DFT results

ordered Sn2Te2.5S0.5 (C2/m); r2SCAN+rVV10; bulk modulus B0 33 GPa
Ti2MoVN4 (P3m1); DFT-r2SCAN; magnetization M 0.21 Bohr magnetons per atom
Hf2TaSe4Te2 (P3m1), uniaxially strained by +0.5% along [1-100]; r2SCAN+D3(BJ)-ATM; cell volume per atom 26.2 Å³ per atom
Ag2B2SeTe3 (C2), under biaxial strain of -1.5% in the (001) plane; DFT-r2SCAN; maximum first-shell bond length around boron 2.321 Å; εzz (z normal to the (001) plane) 1.292 %
Zr2PbGeS6Se2 (Cm), under biaxial strain of +0.5% in the (100) plane; rVV10; cell volume per atom 24.4 Å³ per atom
NiIn2 (Fm-3m), -1% biaxial strain in the (001) plane; DFT-r2SCAN; lowest zone-center optical phonon frequency (negative if imaginary) 134.8 cm⁻¹
Y2Pt2Au (Immm); DFT-PBEsol; intrinsic resistivity at 300 K 25.3 uOhm cm
TiNb2AlC2 (P6_3/mmc); PET-MAD-S 1.6 (machine-learned potential); elastic stiffness c44 162.0 GPa; Poisson's ratio (Voigt–Reuss–Hill average) 0.206; longitudinal acoustic velocity (polycrystalline average) 7.802 km s⁻¹; transverse sound velocity vt of the polycrystalline aggregate 4.747 km s⁻¹; θD from the mean sound velocity 663.4 K
Ag3PS4 (Pmn2_1), under biaxial strain of +0.5% in the (100) plane; DFT-r2SCAN; strain energy 0.244 meV atom⁻¹; avg. in-plane stress (+ = tension) 0.362 GPa
Ti4Al3 (P6/mmm), +4.5% shear strain between [1-100] and [0001]; MS0; theoretical band gap 0.00 eV
Ag2MnPbTe4 (I-42m); PBEsol+DMFT; highest long-lived on-site d-electron moment in the paramagnetic (PM) phase 4.212 μ_B; highest instantaneous on-site magnetic moment of the d electrons 4.279 μ_B
spinel ZnGa2O4 (Fd-3m); PET-OMAD-S (machine-learned potential); mean κ_lat (T = 300 K) 21.12 W/(m K); average κL at 300 K (isotopically pure) 21.48 W/(m K) [experiment: thermal conductivity 22.13 W/(m K) (spinel, single crystal, 298 K)]